Computed values

Crystal	Symmetry	Case	Theory	Defect emission peak energy [eV]	Classical capture barrier [eV]
CuCdAlS3	#8	Na substituting for Al (Na(Al))	r2SCAN, against HSE06's band edges	0.99	2.38
monocalcium aluminate	#14	Mg substituting for Al (Mg(Al))	r2SCAN, against HSE06's band edges	2.83	1.42
beta-silicon nitride	-	Sn substituting for N (Sn(N))	r2SCAN, against HSE06's band edges	2.22	1.55
ScAl3N4	#8	Ge substituting for N (Ge(N))	r2SCAN, against HSE06's band edges	2.16	1.89
scandium(III) sulfide	#70	As substituting for S (As(S))	r2SCAN, against HSE06's band edges	0.71	0.36
orthorhombic perovskite lead zirconate	#55	Ge substituting for O (Ge(O))	r2SCAN, against HSE06's band edges	1.92	1.30
zinc-blende AlP	F-43m	Ag on Al's site	r2SCAN, against HSE06's band edges	0.47	0.32
monoclinic calcium pyroniobate	-	C substituting for O (C(O))	r2SCAN, against HSE06's band edges	2.26	1.10
Sr4Ti3O10	I4/mmm	Sb on O's site	r2SCAN, against HSE06's band edges	1.81	1.14
Li8TaNb7O24	R3	Ru on Nb's site	r2SCAN, against HSE06's band edges	2.34	1.75
Cd3BeSe4	P-43m	Cu on Cd's site	r2SCAN+rVV10, against HSE06's band edges	0.53	0.40
Mg3HgS4	#215	Bi substituting for S (Bi(S))	r2SCAN, against HSE06's band edges	1.64	1.40
scheelite hafnium germanate	-	N substituting for O (N(O))	r2SCAN, against HSE06's band edges	2.60	1.35
Ag2Ga2Se3S	#5	Cu substituting for Ga (Cu(Ga))	r2SCAN, against HSE06's band edges	0.25	0.15
wolframite-type scandium tantalate	-	N substituting for O (N(O))	r2SCAN, against HSE06's band edges	2.39	1.14